When iron at the nickel position in rocksalt nickel oxide (1 in every 16 substituted) is calculated with DFT (PBEsol) (remark: not the ground state), the length of lattice vector a is 4.125 Å, the doped-site bond distance d_avg, averaged over the 6 nearest neighbours is 2.077 Å and the per-atom volume change ΔV/V_0 is 0.926 %. When iron at the molybdenum position in ordered W0.5Mo0.5Se2 (P-6m2) (1 in every 4 substituted) is calculated with rev-vdW-DF2, the length of lattice vector a is 3.305 Å, the c lattice constant is 12.99 Å, the doped-site bond distance d_avg, averaged over the 6 nearest neighbours is 2.467 Å and the per-atom volume change ΔV/V_0 is -0.359 %.